Simulation summary

amorphous InGaZnO$_4$ (a-InGaZnO$_4$), O atom (neighbours Ga at 1.87 Å (which has 4 O), Ga at 1.93 Å (5 O), In at 2.09 Å (5 O); 2.91 Å from the defect) at an O vacancy holding one H (charge +1; as H on metal; the missing O was bonded to 2 In and 1 Ga; nearest metals Ga at 1.8 Å, In at 2.2 Å, In at 3.0 Å, Ga at 3.7 Å and Ga at 3.7 Å) / HSE06 ΔSCF on r²SCAN geometries (remark: not checked against measurements; a learned potential made the glass; without the cell's charged background, about 0.2 eV higher per unit of positive charge) / O 1s core-level shift (CLS) from the mean O binding energy in the pristine film: 0.15 eV